Compound; Space group; Case; Method; Remark; Result
TiN; Fm-3m; dissolved Fe, rich limits set by the pure elements or spontaneous vacancies, ignoring other compounds; r²SCAN; not checked against measurements; "Q_int (equilibrium, Ti-rich, from the most stable site) 5.00 eV; Q_int (equilibrium, N-rich, from the most stable site) 7.22 eV"
gas-phase reaction TaF4(OSiMe3) → TaF4 + OSiMe3; -; -; a collision-limit estimate on CCSD(T)//PBE0-D3(BJ); not checked against measurements; "log10 of an upper bound on the high-pressure rate constant in s⁻¹ at 200 °C -40.5; log10 of an upper bound on the high-pressure rate constant in s⁻¹ at 300 °C -30.1; log10 of an upper bound on the high-pressure rate constant in s⁻¹ at 400 °C -22.8"
O_i in a-In-Ga-Zn-O (In:Ga:Zn = 1:3:2); -; at a site where it rests at charge 0 as a peroxide ion, with O bonded to Ga at 1.87 Å, Zn at 2.07 Å, and O bonded to In at 2.19 Å, In at 2.25 Å; HISS; "a learned potential made the glass; not checked against measurements, and a related check on crystals missed; a single hole may be bound too weakly; one site in one model"; correlation energy U including structural relaxation -1.50 eV
pair of neutral Na and Pt atoms in vacuum; -; lowest electronic state found, relative to the separate atoms; scalar-relativistic r2SCAN; not checked against measurements; "V(r = 0.6 Å) 702.2 eV; V(r = 0.7 Å) 411.4 eV; V(r = 0.8 Å) 252.1 eV"